Calculated properties

5-atom Pd cluster on the bare TiC(100) surface, most stable isomer lying flat on the surface / r2SCAN+rVV10 / shortest Pd-Pd distance in the cluster 2.74 Å / minimum distance to surface C atoms 1.97 Å / qB(cluster) -0.91 e / cluster-projected net spin moment, Hirshfeld scheme 0.0 Bohr magnetons / adhesion energy of the cluster to the support, without cluster relaxation energy (positive = attractive) 13.13 eV
supported Pd_4 cluster on θ-TaN(0001) terminated by a complete NH layer at the next N positions, minimum-energy piled-up or vertical arrangement / PBEsol (remark: an idealized termination) / shortest Pd-Pd distance in the cluster 2.54 Å / minimum distance to surface H atoms 2.11 Å / qB(cluster) -0.01 e / cluster-projected net spin moment, Hirshfeld scheme 0.6 Bohr magnetons / adhesion energy of the cluster to the support, without cluster relaxation energy (positive = attractive) 1.74 eV
monolayer MoSe₂ with an adsorbed Pd_3 cluster, minimum-energy piled-up or vertical arrangement / r2SCAN+rVV10 / shortest Pd-Pd distance in the cluster 2.54 Å / minimum distance to surface Se atoms 2.35 Å / qB(cluster) -0.02 e / cluster-projected net spin moment, Hirshfeld scheme 1.9 Bohr magnetons / adhesion energy of the cluster to the support, without cluster relaxation energy (positive = attractive) 2.38 eV